{"formula": "SrTiF6", "sg": "R-3m", "xc": "DFT-PBEsol", "mean electron mass [electron masses]": 4.43}
{"formula": "Lu6UO12", "sg": "R-3", "xc": "HISS", "remark": "doubtful", "mean electron mass [electron masses]": 8.94}
{"formula": "Zn6SSeTe4", "sg": "Cm", "xc": "DFT-r2SCAN", "remark": "doubtful", "mean electron mass [electron masses]": 0.39}
{"formula": "C8H5ClN4", "sg": "P-1", "case": "-0.5% biaxial strain in the (001) plane", "xc": "r2SCAN+D3(BJ)", "mean electron mass [electron masses]": 1.89}